DFT results

Formula  Case  Functional  Remark  Result
ionization of the monoanion [Zr(OH)$_{5}$(H$_{2}$O)]⁻ to the dianion [Zr(OH)$_{6}$]²⁻ and H⁺ in aqueous media  -  PBE0-D3(BJ)/SMD//B3LYP-D4 with no outer waters and a literature proton hydration energy  the same calculation in ωB97M-V/SMD missed its lab check; the method's mean absolute error on like measurements is 4.1 log units  −log K$_{a}$ at 25 °C 16.3
the aqueous equilibrium [Ir(H2O)6]³⁺ ⇌ [Ir(OH)(H2O)5]²⁺ + H⁺  -  PBE0-D3(BJ)/SMD//B3LYP-D4 with 12 explicit outer waters  the same calculation in ωB97M-V/SMD missed its lab check; the method's mean absolute error on like measurements is 2.2 log units  −log K$_{a}$ at 25 °C 1.6
acid–base equilibrium [Zn(NH$_{2}$OH)(H$_{2}$O)$_{5}$]²⁺ ⇌ H⁺ + [Zn(NH$_{2}$OH)(OH)(H$_{2}$O)$_{4}$]⁺ in aqueous medium  ligand, in any protonation state: hydroxylamine  LC-ωPBE-D3(BJ)/SMD//B3LYP-D4 with no outer waters and a literature proton hydration energy  the same calculation in ωB97M-V/SMD missed its lab check; the method's mean absolute error on like measurements is 4.1 log units; a structure keeps a stray imaginary mode  −log K$_{a}$ at 25 °C 8.0
acid–base equilibrium [Ru(NH$_{2}$OH)(H$_{2}$O)$_{5}$]²⁺ ⇌ H⁺ + [Ru(NH$_{2}$OH)(OH)(H$_{2}$O)$_{4}$]⁺ in aqueous medium  ligand, in any protonation state: hydroxylamine  r2SCAN-D4/SMD//B3LYP-D4 with 12 explicit outer waters  the same calculation in ωB97M-V/SMD missed its lab check; the method's mean absolute error on like measurements is 2.6 log units  −log K$_{a}$ at 25 °C 4.7
reaction [SiF$_{3}$(OH)$_{2}$]⁻ + H$_{2}$O ⇌ [SiF$_{3}$(OH)$_{3}$]²⁻ + H⁺ in aqueous solution  -  ωB97M-V/SMD//B3LYP-D4 with no outer waters and a literature proton hydration energy  this method missed its lab check; the method's mean absolute error on like measurements is 4.1 log units  −log K$_{a}$ at 25 °C 19.6; standard Gibbs free energy of reaction at 25 °C 112.1 kJ mol⁻¹
dissociation of [In(C$_{4}$H$_{4}$O$_{6}$)(H$_{2}$O)$_{4}$]⁺ into [In(C$_{4}$H$_{4}$O$_{6}$)(OH)(H$_{2}$O)$_{2}$], H$_{2}$O and H⁺ in water  ligand, in any protonation state: L-tartrate  PBE0-D3(BJ)/SMD//B3LYP-D4 with 12 explicit outer waters  the same calculation in ωB97M-V/SMD missed its lab check; the method's mean absolute error on like measurements is 2.2 log units  −log K$_{a}$ at 25 °C 0.2
ionization of the monoanion [YF$_{4}$(H$_{2}$O)$_{3}$]⁻ to the dianion [YF$_{4}$(OH)(H$_{2}$O)$_{2}$]²⁻ and H⁺ in aqueous media  -  ωB97M-V/SMD//B3LYP-D4 with no outer waters and a literature proton hydration energy  this method missed its lab check; the method's mean absolute error on like measurements is 4.1 log units  −log K$_{a}$ at 25 °C 14.6; standard Gibbs free energy of reaction at 25 °C 83.2 kJ mol⁻¹
acid dissociation C$_{6}$H$_{8}$N$_{3}$O$_{2}$⁻ ⇌ C$_{6}$H$_{7}$N$_{3}$O$_{2}$²⁻ + H⁺ in aqueous solution  ligand, in any protonation state: L-histidinate  DLPNO-CCSD(T)/CBS//B3LYP-D4 plus ωB97M-V/SMD solvation with no outer waters and a literature proton hydration energy  the same calculation in ωB97M-V/SMD missed its lab check; the method's mean absolute error on like measurements is 3.2 log units  −log K$_{a}$ at 25 °C 18.3
the aqueous equilibrium [Sc(H2O)7]³⁺ ⇌ [Sc(OH)(H2O)5]²⁺ + H2O + H⁺  -  DLPNO-CCSD(T)/CBS//B3LYP-D4 plus ωB97M-V/SMD solvation with no outer waters and a literature proton hydration energy  the same calculation in ωB97M-V/SMD missed its lab check; the method's mean absolute error on like measurements is 4.4 log units  −log K$_{a}$ at 25 °C -1.2
ionization of the monoanion [GeF$_{4}$(OH)(H$_{2}$O)]⁻ to the dianion [GeF$_{4}$(OH)$_{2}$]²⁻ and H⁺ in aqueous media  -  LC-ωPBE-D3(BJ)/SMD//B3LYP-D4 with no outer waters and a literature proton hydration energy  the same calculation in ωB97M-V/SMD missed its lab check; the method's mean absolute error on like measurements is 4.1 log units  −log K$_{a}$ at 25 °C 8.1
ionization of the monoanion [Pt(OH)$_{3}$(H$_{2}$O)]⁻ to the dianion [Pt(OH)$_{4}$]²⁻ and H⁺ in aqueous media  -  ωB97M-V/C-PCM//B3LYP-D4 with no outer waters and a literature proton hydration energy  the same calculation in ωB97M-V/SMD missed its lab check  −log K$_{a}$ at 25 °C 14.5
the aqueous equilibrium [Sn(OH)2(H2O)] ⇌ [Sn(OH)3]⁻ + H⁺  -  r2SCAN-D4/SMD//B3LYP-D4 with no outer waters and a literature proton hydration energy  the same calculation in ωB97M-V/SMD missed its lab check; the method's mean absolute error on like measurements is 4.0 log units  −log K$_{a}$ at 25 °C 7.8
dissociation of [Ag(C$_{3}$H$_{4}$N$_{2}$)(H$_{2}$O)$_{2}$]⁺ into [Ag(C$_{3}$H$_{4}$N$_{2}$)(OH)], H$_{2}$O and H⁺ in water  ligand, in any protonation state: imidazole  r2SCAN-D4/SMD//B3LYP-D4 with 12 explicit outer waters  the same calculation in ωB97M-V/SMD missed its lab check; the method's mean absolute error on like measurements is 2.6 log units  −log K$_{a}$ at 25 °C 8.7
acid dissociation [MoO$_{2}$(C$_{6}$H$_{5}$O$_{2}$)(OH)(H$_{2}$O)] ⇌ [MoO$_{2}$(C$_{6}$H$_{4}$O$_{2}$)(OH)(H$_{2}$O)]⁻ + H⁺ in water  ligand, in any protonation state: catecholate  PBE0-D3(BJ)/SMD//B3LYP-D4 with no outer waters and a literature proton hydration energy  the same calculation in ωB97M-V/SMD missed its lab check; the method's mean absolute error on like measurements is 4.1 log units  −log K$_{a}$ at 25 °C 0.2
ionic dissociation of C$_{9}$H$_{7}$NO in liquid H2O yielding C$_{9}$H$_{6}$NO⁻ + H⁺  ligand, in any protonation state: 8-hydroxyquinolinate  ωB97M-V/SMD//B3LYP-D4 with no outer waters and a literature proton hydration energy  this method missed its lab check; the method's mean absolute error on like measurements is 3.0 log units  −log K$_{a}$ at 25 °C 14.2; standard Gibbs free energy of reaction at 25 °C 81.0 kJ mol⁻¹
acid-base equilibrium Cu(H2O)4⁺ = Cu(OH)(H2O)⁰ + 2 H2O + H⁺ in aqueous medium  -  ωB97M-V/SMD//B3LYP-D4 with 12 explicit outer waters plus a DLPNO-CCSD(T) correction found without them  the same calculation in ωB97M-V/SMD missed its lab check; the method's mean absolute error on like measurements is 1.9 log units  −log K$_{a}$ at 25 °C 3.8
acid dissociation [Pt(OH)$_{4}$(H$_{2}$O)$_{2}$] ⇌ [Pt(OH)$_{5}$(H$_{2}$O)]⁻ + H⁺ in water  -  LC-ωPBE-D3(BJ)/SMD//B3LYP-D4 with no outer waters and a literature proton hydration energy  the same calculation in ωB97M-V/SMD missed its lab check; the method's mean absolute error on like measurements is 4.1 log units  −log K$_{a}$ at 25 °C 6.3
the aqueous equilibrium [Au(NH3)2(H2O)2]³⁺ ⇌ [Au(NH3)2(OH)(H2O)]²⁺ + H⁺  -  PBE0-D3(BJ)/SMD//B3LYP-D4 with 12 explicit outer waters  the same calculation in ωB97M-V/SMD missed its lab check; the method's mean absolute error on like measurements is 2.2 log units; a structure keeps a stray imaginary mode  −log K$_{a}$ at 25 °C -2.8
acid–base equilibrium [TiF(OH)(H$_{2}$O)$_{4}$]²⁺ ⇌ H⁺ + [TiOF(H$_{2}$O)$_{4}$]⁺ in aqueous medium  -  r2SCAN-D4/SMD//B3LYP-D4 with no outer waters and a literature proton hydration energy  the same calculation in ωB97M-V/SMD missed its lab check; the method's mean absolute error on like measurements is 4.0 log units  −log K$_{a}$ at 25 °C -6.5
acid–base equilibrium [CrCl(H$_{2}$O)$_{5}$]²⁺ ⇌ H⁺ + [CrCl(OH)(H$_{2}$O)$_{4}$]⁺ in aqueous medium  -  ωB97M-V/SMD//B3LYP-D4 with 12 explicit outer waters  this method missed its lab check; the method's mean absolute error on like measurements is 1.6 log units  −log K$_{a}$ at 25 °C 4.2; standard Gibbs free energy of reaction at 25 °C 23.9 kJ mol⁻¹
acid–base equilibrium [Ga(C$_{2}$H$_{3}$O$_{2}$)(H$_{2}$O)$_{5}$]²⁺ ⇌ H⁺ + [Ga(C$_{2}$H$_{3}$O$_{2}$)(OH)(H$_{2}$O)$_{4}$]⁺ in aqueous medium  ligand, in any protonation state: acetate  ωB97M-V/C-PCM//B3LYP-D4 with no outer waters and a literature proton hydration energy  the same calculation in ωB97M-V/SMD missed its lab check  −log K$_{a}$ at 25 °C -6.9
dissociation of [Al(C$_{4}$H$_{4}$O$_{6}$)(H$_{2}$O)$_{4}$]⁺ into [Al(C$_{4}$H$_{3}$O$_{6}$)(H$_{2}$O)$_{3}$], H$_{2}$O and H⁺ in water  ligand, in any protonation state: L-tartrate  ωB97M-V/SMD//B3LYP-D4 with 12 explicit outer waters plus a DLPNO-CCSD(T) correction found without them  the same calculation in ωB97M-V/SMD missed its lab check; the method's mean absolute error on like measurements is 1.9 log units  −log K$_{a}$ at 25 °C 3.0
acid dissociation [ZrCl$_{2}$(OH)$_{2}$(H$_{2}$O)$_{2}$] ⇌ [ZrCl$_{2}$(OH)$_{3}$(H$_{2}$O)]⁻ + H⁺ in water  -  LC-ωPBE-D3(BJ)/SMD//B3LYP-D4 with no outer waters and a literature proton hydration energy  the same calculation in ωB97M-V/SMD missed its lab check; the method's mean absolute error on like measurements is 4.1 log units  −log K$_{a}$ at 25 °C 6.1
acid–base equilibrium [Ru(HO$_{2}$)(H$_{2}$O)$_{5}$]²⁺ ⇌ H⁺ + [Ru(HO$_{2}$)(OH)(H$_{2}$O)$_{4}$]⁺ in aqueous medium  ligand, in any protonation state: peroxide  LC-ωPBE-D3(BJ)/SMD//B3LYP-D4 with no outer waters and a literature proton hydration energy  the same calculation in ωB97M-V/SMD missed its lab check; the method's mean absolute error on like measurements is 4.1 log units  −log K$_{a}$ at 25 °C 2.4